DFT results

| compound | system | theory | shortest bond from adsorbate B to surface Ni [Å] |
|---|---|---|---|
| BH3 adsorbate on a clean NiAl(110) substrate | coverage 1.08 per nm², intact | RPBE | 2.17 |